RbCaAs in P-6m2; r2SCAN meta-GGA; net magnetic moment 0.00 μB/atom
LuMg2Rh5Bi2 in R-3m; r2SCAN meta-GGA; net magnetic moment 0.16 μB/atom
Cs2Sn2S3 in I-4; r2SCAN meta-GGA; net magnetic moment 0.00 μB/atom
Cs2KSb in F-43m; HSEsol; net magnetic moment 0.00 μB/atom
LiMnO3 in C2/m; r2SCAN+U; net magnetic moment 0.00 μB/atom
V6BeAl in Pm-3; DFT (PBE); net magnetic moment 0.00 μB/atom
NiCr(BO3)2 in R-3; r2SCAN+U; net magnetic moment 0.00 μB/atom
RaPtI6 in P42/m; r2SCAN+rVV10; net magnetic moment 0.00 μB/atom
SnO in R-3; DFT (PBE); net magnetic moment 0.00 μB/atom
FeMoF6 in Imma; r2SCAN+U (remark: the magnetic order is undecided); net magnetic moment 0.25 μB/atom
CoS in P-3m1; r2SCAN+rVV10; net magnetic moment 0.00 μB/atom
Li2AlRhS4 in P2/c; r2SCAN meta-GGA; net magnetic moment 0.00 μB/atom